[r2SCAN+D4] BrLuSe (Pmmn): crystal density = 6.24 g/cm3, E_compound − E_competing phases = -2 meV per atom
[r2SCAN] Ca7K (Fm-3m): crystal density = 1.46 g/cm3, E_compound − E_competing phases = 94 meV per atom, cohesive energy = 1.83 eV atom⁻¹, total density of states (TDOS) at E_F = 1.33 per eV per atom
[r2SCAN] B2InTi2 (P-6m2): crystal density = 5.98 g/cm3, E_compound − E_competing phases = -24 meV per atom, cohesive energy = 5.63 eV atom⁻¹, total density of states (TDOS) at E_F = 0.27 per eV per atom
[r2SCAN] Ge2K2O7Pb2 (P-3): crystal density = 5.43 g/cm3, E_compound − E_competing phases = -49 meV per atom, cohesive energy = 4.45 eV atom⁻¹